Computed values

According to RPBE+D3, a nanosheet of AlBAs2 has an electron affinity of 3.76 eV.

At the PBEsol+U level, a sheet of NiV2O6 (+0.5% biaxial strain in its plane) shows an electron affinity of 4.47 eV.

According to DFT-r2SCAN, a sheet of V2O5 (+1.5% biaxial strain in its plane) has an electron affinity of 7.35 eV.

At the DFT-r2SCAN level, a nanosheet of bismuth telluride Bi2Te3 shows an electron affinity of 4.46 eV.

At the HSE06@PBE level, a nanosheet of tungsten telluride WTe2 (+1.6% in-plane uniaxial strain perpendicular to the shortest lattice vector, other dimensions fixed) shows an electron affinity of 3.24 eV.

According to DFT-PBEsol, a sheet of SnNBr has an electron affinity of 4.70 eV.

At the DFT-HSE06 level, a nanosheet of MnBiSbTe4 (in-plane εxx = εyy = +2.4%) shows an electron affinity of 4.27 eV.

At the DFT-HSE06 level, a nanosheet of zirconium tin sulfide ZrSnS4 (uniaxially strained in-plane by -1%, normal to a shortest lattice vector) shows an electron affinity of 6.08 eV.

At the DFT-HSE06 level, a nanosheet of Sb2Te3 (in-plane εxx = εyy = +3%) shows an electron affinity of 4.65 eV.

At the DFT-PBE level, a nanosheet of indium selenide InSe shows an electron affinity of 4.50 eV.

According to DFT-HSE06, a nanosheet of tungsten sulfide WS2 (in-plane εxx = εyy = -1%) has an electron affinity of 3.61 eV.

At the optB88-vdW level, a sheet of GeBi2Te4 (+3% biaxial strain in its plane) (remark: doubtful) shows an electron affinity of 4.94 eV.

At the DFT-PBE level, a nanosheet of Pt3SeS5 (in-plane εxx = εyy = +2.25%) (remark: doubtful) shows an electron affinity of 4.77 eV.

According to HSEsol, a nanosheet of hafnium tin platinum sulfide Hf4SnPtS12 has an electron affinity of 4.82 eV.

At the PBEsol0 level, a sheet of Sb6SSe4Te4 (remark: doubtful) shows an electron affinity of 4.36 eV.

At the HSE06@PBE level, a nanosheet of tin sulfide SnS2 (uniaxially strained by +1.6% along a shortest lattice vector, transverse dimensions unchanged) shows an electron affinity of 5.12 eV.

According to DFT-PBEsol, a nanosheet of molybdenum telluride MoTe2 (+1.6% in-plane uniaxial strain perpendicular to the shortest lattice vector, other dimensions fixed) has an electron affinity of 3.83 eV.

At the PBE0@PBE level, a nanosheet of Al3Se2S shows an electron affinity of 3.34 eV.

At the DFT-PBEsol level, a nanosheet of indium iodide InI (in-plane εxx = εyy = +0.8%) shows an electron affinity of 2.85 eV.

At the rev-vdW-DF2 level, a nanosheet of Ge2SSe (uniaxial strain of +1% parallel to the shortest primitive vector) shows an electron affinity of 3.49 eV.

At the DFT-PBEsol level, a sheet of CdPSe3 (+4% biaxial strain in its plane) shows an electron affinity of 4.78 eV.

According to DFT-PBE, a nanosheet of Al4Se3S has an electron affinity of 3.91 eV.

According to DFT-PBEsol, a nanosheet of Bi2InSb3S9 (remark: doubtful) has an electron affinity of 4.95 eV.

At the DFT-HSE06 level, a nanosheet of tin magnesium oxide Sn3MgO4 (in-plane εxx = εyy = +1.5%) (remark: doubtful) shows an electron affinity of 1.83 eV.